Simulation summary

Cu1 Ga1 Te4 Zn2 (P222₁) by DFT (r2SCAN) => net magnetization 0.00 μB/atom
Ba5Ni2Bi (I4/mcm) by DFT (r2SCAN) => average volume per atom 37.7 A^3/atom
H2 O3 Si2 (R3m) by r2SCAN+D4 => shear elastic modulus 17 GPa, tensile modulus 46 GPa
Al4 O7 Pb1 (C2/c) by DFT (r2SCAN) => net magnetization 0.00 μB/atom
C3 Ta2 Th2 (C2/m) by DFT (PBEsol) => shear elastic modulus 114 GPa, tensile modulus 281 GPa
Fe24 Po1 S47 (Pm) by DFT (r2SCAN) => formation energy -0.48 eV atom⁻¹
RaCd30SeS30 (R-3) by r2SCANh => computed band gap 1.45 eV
Pd2Cu (P-3m1), (0001) surface, slab: large by BEEF-vdW, on RPBE's structures => O adsorption energy (BEEF-vdW) 1.60 eV, E_ads of OH (BEEF-vdW) 0.93 eV, BEEF-vdW adsorption energy difference E_ads(O) − E_ads(OH) 0.67 eV
As1 Cs2 In2 Sb2 (P2₁/c) by r2SCAN+rVV10 => formation energy -0.56 eV atom⁻¹
KCo2O4 (Pmmn) by r2SCAN+U => maximum on-site magnetic moment 1.05 μ_B, volume magnetization μ0M 0.00 T, energy change from FM to the most stable non-FM ordering -21 meV per magnetic atom
La2 O3 S2 Si1 (I4/m) by DFT (r2SCAN) => formation energy -2.98 eV atom⁻¹
Ca4 O9 V2 (P2₁/c) by r2SCAN+U => shear elastic modulus 27 GPa, tensile modulus 72 GPa